{"formula": "metathesis reaction SiH3N(CH3)2 + BCl3 → SiH2ClN(CH3)2 + BHCl2 in the gas phase", "xc": "transition-state theory with Eckart tunneling on PBE0-D3(BJ)//ωB97X-D3(BJ)", "remark": "not checked against measurements", "log10 k at 100 °C (high-pressure limit, k in cm³ molecule⁻¹ s⁻¹)": -19.9, "log10 k at 200 °C (high-pressure limit, k in cm³ molecule⁻¹ s⁻¹)": -18.9, "log10 k at 300 °C (high-pressure limit, k in cm³ molecule⁻¹ s⁻¹)": -18.2, "log10 k at 400 °C (high-pressure limit, k in cm³ molecule⁻¹ s⁻¹)": -17.8}
{"formula": "the gas-phase ligand exchange TiF4 + Zn(C2H5)2 → Ti(C2H5)F3 + Zn(C2H5)F", "xc": "transition-state theory with Eckart tunneling on PBE0-D3(BJ)//ωB97X-D3(BJ)", "remark": "not checked against measurements", "log10 k at 100 °C (high-pressure limit, k in cm³ molecule⁻¹ s⁻¹)": -18.2, "log10 k at 200 °C (high-pressure limit, k in cm³ molecule⁻¹ s⁻¹)": -17.5, "log10 k at 300 °C (high-pressure limit, k in cm³ molecule⁻¹ s⁻¹)": -17.0, "log10 k at 400 °C (high-pressure limit, k in cm³ molecule⁻¹ s⁻¹)": -16.7}
{"formula": "gas-phase abstraction Ir(MeCp)(chd) + CH3 → Ir(cyclo[CH2CHCHCHCHCH])(MeCp) + CH4", "case": "chd: 1,3-cyclohexadiene", "xc": "transition-state theory with Eckart tunneling on PW6B95-D3(BJ)//ωB97X-D3(BJ)", "remark": "not checked against measurements", "log10 k at 100 °C (high-pressure limit, k in cm³ molecule⁻¹ s⁻¹)": -16.5, "log10 k at 200 °C (high-pressure limit, k in cm³ molecule⁻¹ s⁻¹)": -15.9, "log10 k at 300 °C (high-pressure limit, k in cm³ molecule⁻¹ s⁻¹)": -15.5, "log10 k at 400 °C (high-pressure limit, k in cm³ molecule⁻¹ s⁻¹)": -15.1}
{"formula": "the gas-phase silylation Ru(CH3)Cp(CO)2 + SiH4 → Ru(SiH3)Cp(CO)2 + CH4", "xc": "transition-state theory with Eckart tunneling on r2SCAN-D4//ωB97X-D3(BJ)", "remark": "not checked against measurements; part of the path wasn't followed, so the barrier may be higher", "log10 k at 100 °C (high-pressure limit, k in cm³ molecule⁻¹ s⁻¹)": -32.0, "log10 k at 200 °C (high-pressure limit, k in cm³ molecule⁻¹ s⁻¹)": -27.9, "log10 k at 300 °C (high-pressure limit, k in cm³ molecule⁻¹ s⁻¹)": -25.2, "log10 k at 400 °C (high-pressure limit, k in cm³ molecule⁻¹ s⁻¹)": -23.3}